orthorhombic ZnGaNO (Pmc2₁), Zn_Ga× center, 32-atom cell by DD-r2SCANH (remark: doubtful: the run may have ended in a false, metastable or unconverged electronic or spin state) -> computed widest band gap in the vicinity of the Fermi level 2.415 eV, computed energy gap between occupied and unoccupied states 0.000 eV, M_tot per cell 0.500 Bohr magnetons, highest spin moment of any atom 0.109 Bohr magnetons
orthorhombic LaAuOS (Cmme), Arᵢ× center, 32-atom cell by DFT (r2SCAN) -> computed widest band gap in the vicinity of the Fermi level 1.431 eV, computed energy gap between occupied and unoccupied states 1.431 eV
orthorhombic MoIn₂SbO₈ (Cmmm), Vac_O× center (next to 1 In, 1 Mo and 1 Sb), 24-atom cell by B3PW91 (remark: not the ground state) -> computed widest band gap in the vicinity of the Fermi level 1.964 eV, computed energy gap between occupied and unoccupied states 1.964 eV, M_tot per cell 2 Bohr magnetons, highest spin moment of any atom 0.835 Bohr magnetons
hexagonal SnZnSeTe (P6₃mc) by rVV10 (remark: without LO-TO splitting) -> top zone-centre optical mode 207 cm-1
orthorhombic NbRu₃Ni₂Al₄ (Amm2) by optB86b-vdW (remark: doubtful: it includes the strain energy of another functional's geometry) -> E_f -0.6 eV per atom
In6AsSb5 (P1), Cd substituting for In (site 3 of 6), 1 in 18 by DFT (r2SCAN) (remark: doubtful) -> ΔE_sub 0.6 eV
hexagonal CaCuSb(11-20) surface (P6₃/mmc), 4.4 Å film by hybrid DFT (HSE06) -> computed minimum direct band gap 1.642 eV
Zr₃RuO, (110) slab, about 9 Å thick (on the ordered crystal's own axes) by hybrid DFT (HSE06) -> computed energy gap 0.0 eV
Rh2ZnIn2 (P4/mbm) by r2SCAN+SOC (remark: doubtful: it includes the strain energy of another functional's geometry) -> E_f -0.4 eV per atom
triclinic Sr₂Ga₆Al₇Si (P1), far pair by DFT (r2SCAN) -> closest separation of the Si atom pair 4.148 angstrom
orthorhombic CuSeO₄ (Pnma), Br_O center (1-fold site), 1 in 32 by DFT-PBEsol (remark: doubtful) -> a-axis lattice constant 8.774 angstrom, lattice parameter b 6.950 angstrom, unit-cell parameter c 5.239 angstrom, mean shortest interatomic distance from the doping site 2.335 angstrom, volume change per atom 8.358 %
HfZr5Ru4 (P4/mmm), (110) surface, 4.6 Å film by TASK (remark: doubtful) -> D(E) averaged from about 0.2 eV below to about 0.2 eV above EF 0.685 states/eV per atom